[transition-state theory on optB88-vdW//r2SCAN+rVV10] amorphous SiO₂ surface bearing 4.1 OH groups per nm², reaction [C4H7O2]* + Ru(EtCp)2 → EtCp* + [C4H7O2]Ru(EtCp) (Ru(EtCp)2 = bis(ethylcyclopentadienyl)ruthenium) at a full inhibitor layer of butanoic acid (bound by nPrCOOH + OH* → C4H7O2* + H2O; 3.4 per nm²), less one molecule per cell,, 10 Pa gas pressure, 1.45 nm² cell (remark: not checked against measurements; from a constrained structure, not a true saddle; one patch of a glass that a learned potential made; the slab has a lower form; with estimated vibrations): log10 of the net turnover frequency in s⁻¹ at 150 °C, neglecting competing reactions = -37.2, log10 of the net turnover frequency in s⁻¹ at 250 °C, neglecting competing reactions = -30.8, log10 of the net turnover frequency in s⁻¹ at 350 °C, neglecting competing reactions = -26.3
[transition-state theory on HSE06-D3(BJ)//r2SCAN+rVV10] Si₃N₄(0001) (β phase) covered by NH₂ at 6.0 per nm² and NH at 6.0 per nm², etch step (*N)2(*NH)Si(NH2) + HF(g) → (*N)(*NH)SiF(NH2) + *NH (HF breaking the Si-N back bond (to *N)), periodic surface cell, 1.50 nm² in area (remark: r2SCAN+rVV10 missed its lab check on barriers; a higher saddle may lie on the way): lg(r/s⁻¹) per free surface site at 250 °C, starting from the gas at a pressure of 1 Torr = -10.7, lg(r/s⁻¹) per free surface site at 600 °C, starting from the gas at a pressure of 1 Torr = -5.4, log10 of the unimolecular rate constant in s⁻¹ at 25 °C, adsorbed state to transition state = -22.1, log10 of the unimolecular rate constant in s⁻¹ at 250 °C, adsorbed state to transition state = -7.3, log10 of the unimolecular rate constant in s⁻¹ at 600 °C, adsorbed state to transition state = 0.6
[DFT-HSE06] 3C-silicon carbide (No. 216), V_C, 3C polytype, charge +1, spin 1/2, about Cs symmetry, nucleus: Si with 4 C at 1.88 to 1.89 Å, 3.03 Å from the atom with the most spin, mean of 4 alike (remark: the isotropic part lacks core polarization): ²⁹Si Fermi contact term = -10.4 MHz, b(²⁹Si) (A∥ = a + 2b) = -1.33 MHz
[transition-state theory with Eckart tunneling on ωB97M-V//ωB97X-D3(BJ)] gas-phase abstraction Ru(cymene)(tmm) + OH → Ru(cyclo[C(CH(CH3)2)CHCHC(CH2)CHCH])(tmm) + H2O, cymene: p-cymene, tmm: trimethylenemethane (remark: not checked against measurements; overstated, as the saddle lies below the reactants): log₁₀ of the second-order rate constant (cm³ molecule⁻¹ s⁻¹) in the infinite-pressure limit at 100 °C = -9.6, log₁₀ of the second-order rate constant (cm³ molecule⁻¹ s⁻¹) in the infinite-pressure limit at 200 °C = -10.3, log₁₀ of the second-order rate constant (cm³ molecule⁻¹ s⁻¹) in the infinite-pressure limit at 300 °C = -10.8, log₁₀ of the second-order rate constant (cm³ molecule⁻¹ s⁻¹) in the infinite-pressure limit at 400 °C = -11.2
[DFT-PBEsol] Cu impurity at the hcp Ru (101̄1)[12̄10] symmetric tilt GB, solute coverage 1.52 atoms/nm² (remark: the same calculation in r2SCAN missed its lab check): solute segregation energy from its most stable site in bulk Ru to the most favourable segregation site (negative for exothermic segregation) = -0.55 eV
[LAK on r2SCAN geometries] amorphous InGaZnO4 of low density (5.24 g/cm³), O vacancy (charge +1; the missing O was bonded to 2 Ga and 1 Zn; nearest metals Zn at 1.8 Å, Ga at 1.8 Å, Ga at 2.8 Å, Ga at 3.7 Å and In at 3.9 Å) (remark: not checked against measurements; a learned potential made the glass; this form is never the stable one in HSE06): rms EPR linewidth ΔB_rms (whole pattern, In, Ga and H hyperfine structure) = 87.5 mT, RMS field spread σ_B of the whole In, Ga and H EPR hyperfine pattern about its center of gravity (largest single-nucleus contribution excluded) = 15.0 mT, spin participation ratio (as a fraction of a cell of about 170 atoms) = 0.034
[r2SCAN on r2SCAN+rVV10 geometries] a free-standing (101) film of 8 cation layers cut from polar orthorhombic (Pca21) HfO2, polar axis c, at -1.5% biaxial strain, with 1 × (OH⁻ added on the positive face and H⁺ added on the negative face) per 35 Å² cell (remark: not checked against measurements): surface energy γ (mean of both faces, relative to the equally strained crystal and free H2O at 0 K) = 1.28 J m-2, energy relative to the bulk monoclinic (P21/c) phase without strain and free H2O at 0 K = 440.8 meV per cation, energy of the equally strained parent crystal relative to the unstrained bulk monoclinic (P21/c) phase = 88.0 meV per cation
[DFT-HSE06] polar o-Hf₀.₅Zr₀.₅O₂ with 18.8% of the cations replaced by Sm and 4.69% of the O sites left vacant as compensation, fully relaxed, one Hf₁₃Zr₁₃Sm₆O₆₁ special quasirandom structure (SQS), single-domain, x_1 along the long axis and x_3 along P, with P referenced to fluorite (remark: not checked against measurements; the polar phase is strongly distorted; a more distorted form of the stress-free polar phase is lower): elastic constant C44 = 64 GPa, elastic constant C55 = 61 GPa, elastic constant C66 = 76 GPa
[r2SCAN ΔSCF on r2SCAN+rVV10 geometries] bare W(110), O atom (in C6H15O3Si; bonded to C and Si) of reacted Si(OEt)4 (split into C6H15O3Si (on W) and C2H5O (on W)), coverage 0.88 per nm² (remark: its lab check passed, but had no case like this; other products may be lower): E_B(O 1s) (E_F = 0, calibrated to one experimental line) = 531.89 eV
[r2SCAN+rVV10] a stack of MoS2, MoS2 and WS2 (bottom to top) in AbA BcB AbA stacking, sites lettered from the bottom, anions in capitals, strained to a common lattice (remark: not checked against measurements): in-plane lattice parameter a = 3.172 angstrom, MoS₂ layer biaxial strain = 0.02 %, WS₂ layer biaxial strain = -0.04 %, binding energy per pair of adjacent layers = 21.99 meV/Å², out-of-plane potential difference (top minus bottom, in vacuum) = 30.9 mV, out-of-plane polarization P_2D (positive upward) = 0.274 pC/m
[r2SCAN on HSE06 geometries] sapphire (alumina), C_Al-N_O pair, charge +1, spin 1/2, about C1 symmetry, nucleus: O with 4 Al at 1.83 to 1.97 Å, 2.66 Å from the atom with the most spin (remark: this charge is never the stable one; in a test radical the isotropic part was over 25% off the all-electron value): isotropic hyperfine parameter a for ¹⁷O = -7.79 MHz, anisotropic ¹⁷O hyperfine coupling constant b (A∥ = a + 2b) = -5.81 MHz
[DFT-HSE06] wurtzite AlN (P63mc), Ge on N's site, charge +1, spin 1, about Cs symmetry, nucleus: Al with 3 N at 1.84 to 1.87 Å and 1 Ge at 2.32 Å, 2.32 Å from the atom with the most spin, mean of 2 alike: e²qQ/h of ²⁷Al = 10.3 MHz, asymmetry parameter η = 0.40, N↑ − N↓ in the atom's Voronoi cell = 0.124 electrons, PAW-sphere s spin population of the atom = 0.008 electrons, net p-electron spin within the atom's projector augmented-wave sphere = 0.035 electrons, N_d↑ − N_d↓ in the atom's PAW sphere = 0.015 electrons
[LAK] Ca5Hg3 (I4/mcm), r2SCAN structure: Sharvin conductance per unit area through the (001) plane = 0.383 ×10¹⁵ S/m², Sharvin conductance per unit area through the (100) plane = 0.318 ×10¹⁵ S/m², Sharvin conductance per unit area through the (110) plane = 0.338 ×10¹⁵ S/m², Sharvin conductance per unit area through the (101) plane = 0.348 ×10¹⁵ S/m², Sharvin conductance per unit area through the (111) plane = 0.350 ×10¹⁵ S/m²
[RPBE] tetragonal CuAl₂ (copper dialuminide) (No. 140), Al on Cu's site paired with one Cu vacancy (remark: not checked against measurements): pairing energy for Cu vacancy and Al on Cu's site (positive means attraction) = 0.05 eV
[DFT-r2SCAN] GaAs (F-43m), S on As's site at the Ga core of the perfect 60° dislocation, Burgers vector 1/2⟨110⟩, line along ⟨110⟩, glide plane (111), core structure: glide set, with a 5/7 ring and a single period, one defect per 16.0 Å of line (remark: this method missed its lab check in Si; includes the potential of a charged line, which depends on the cell): dislocation binding energy of the defect with charge +1, positive if attractive = 0.38 eV
[ωB97M-V//ωB97X-D3(BJ)] the gas-phase dissociative electron attachment e⁻ + InH2(NHtBu) → InH(NHtBu)⁻ + H (remark: not checked against measurements): reaction threshold energy from thermochemistry at 0 K = 1.47 eV
[rev-vdW-DF2] CF₃C(O)₂CHC(O)O on Cu(111) (remark: this method missed its lab check): ΔE_form (ref. H₂O(g), CH₄(g), HF(g), H₂(g)) = 8.54 eV
[rev-vdW-DF2] Ti(CH₃)(NH₂)Cl₃* → Ti(CH₃)(NH)Cl₃* + H* on N/Ti-terminated TiN(100) (remark: this method puts whole depositions too far uphill): Δ_rE for separately adsorbed species = 0.93 eV
[r2SCAN on r2SCAN+rVV10 geometries] methylated silica glass (SiCOH) with equal numbers of methyl groups and Si atoms (simulation cell Si₂₂C₂₂O₃₃H₆₆), reaction Si-O + HBr → Si-Br + H-O of one molecule with one Si-O bond, for one representative 1.63 Å Si–O bond, attacked Si coordinated by 3 O and 1 C, leaving O by 2 Si, Si–O–Si angle 130° (remark: the same calculation in r2SCAN+rVV10 missed its lab check on reaction energies; the glass is a bond-switching model): reaction energy relative to the gas-phase molecule and the pristine glass (negative = exothermic) = 0.68 eV
[ωB97M-V/SMD//B3LYP-D4] third intermediate in the aqueous cleavage of the Si-O bond of SiF3-OSiH3 (a cluster model of SiO2) by HF with HCl, 3 further explicit waters, etchant at 1 mol/L, its parts already together, associative path; at this point: adduct: Si–O(leaving group) Wiberg bond index = 0.39, net atomic charge of the silicon centre from intrinsic atomic orbitals = 2.00 e, intrinsic atomic orbital (IAO) charge of the departing oxygen = -0.82 e
[B3LYP-D4/C-PCM] intermediate in the aqueous cleavage of the Ti-N bond of Ti(OH)3-NH2 (a cluster model of the oxidised surface of a nitride of Ti) by F⁻, 3 further explicit waters, etchant at 1 mol/L, a path on which the metal first binds the new group; at this point: with the bond whole and a new group other than water on the metal: titanium–nitrogen separation along the bond to the leaving group = 2.232 angstrom, length of the new Ti-F bond = 1.920 angstrom, angle θ between the newly formed bond and the bond to the leaving group (LG) = 161 °
[PBEsol + Kubo-Greenwood] Ir (Fm-3m), randomly placed Si atoms on Ir sites, 12.0 per 100 lattice sites, atoms at rest, averaged over directions (remark: not checked against measurements): residual (zero-temperature) resistivity = 57.2 μΩ·cm, residual electrical resistivity normalized by defect concentration = 4.8 μΩ cm per % of sites
[HSE06//r2SCAN+rVV10] hydroxylated bixbyite In₂O₃(111), with 3.4 bridging OH per nm², after replacing 1.1 OH per nm² by F, periodic surface cell, 1.78 nm² in area: E_VBM − E_vac for the upper half of the slab = -6.94 eV, local LUMO energy in the slab's upper half (vacuum level as zero) = -4.21 eV
[DFT-r2SCAN] Zn at the Σ3 (111)[1-10] symmetric tilt grain boundary in bcc Mo, one solute atom per 0.69 nm² (remark: not checked against measurements): segregation energy to the free surface, referenced to a substitutional solute in bulk Mo, without solute migration to another surface site after cleavage (negative favours segregation) = -1.28 eV